Simulation summary

HSE12s+SOC run on K3TeO3F3 in R3 finished: calculated smallest valence-to-conduction band gap at the same k-point = 5.129 eV
SG4 run on stannite Ag2ZnGeS4 finished: volume per atom = 20.8 Å³/atom
DFT (LDA) run on Pt3Zn in I4/mmm, #139 finished: density of electronic states g(E) within roughly 0.2 eV on either side of the Fermi level = 1.111 states/eV per atom, mean Fermi speed = 2.647 10⁵ m/s
DFT (LDA) run on AgHg2GaSe4 in I-42m finished: Voigt–Reuss–Hill shear modulus = 17.30 GPa, Young's modulus (Voigt–Reuss–Hill average) = 47.44 GPa, second-order elastic constant C11 = 76.04 GPa, second-order elastic constant C12 = 55.43 GPa, second-order elastic constant C13 = 54.53 GPa, second-order elastic constant C33 = 72.18 GPa